L12 ScPd3 (Pm-3m)
functional: DFT-r2SCAN
mean Sc Bader volume: 9.9 Å³
mean Pd Bader volume: 17.6 Å³

C9H21AuBr5P (Cc)
functional: r2SCAN+rVV10
CBM effective mass: 6.30 m0

Mg5GaAl2 (Cmcm)
functional: DFT-r2SCAN
modulus of the aluminum nuclear quadrupole coupling e²Qq/h: 3.69 MHz
Al NQR frequency ν_NQR (highest line): 1.09 MHz

SrLa3As4 (P2/c, no. 13)
functional: r2SCAN+rVV10
Fermi-level density of states: 0.76 per eV per atom